triclinic FeSi₄As₂P₂ in No. 1
functional: DFT-HSE06
lattice constant a: 4.925 Å
lattice constant b: 5.656 Å
lattice constant c: 6.147 Å
density: 4.195 g/cm³
mean distance to the nearest neighbour: 2.270 Å
mean distance from P to its 4 nearest neighbours: 2.307 Å

tetragonal BeCu₂I₄ in No. 121, Mg dopant on a Cu site, 1/10 substitution
functional: DFT-r2SCAN
lattice constant a: 6.148 Å
lattice constant c: 11.42 Å
mean distance from the doped site to its 4 nearest neighbours: 3.027 Å
change in volume per atom: 3.940 %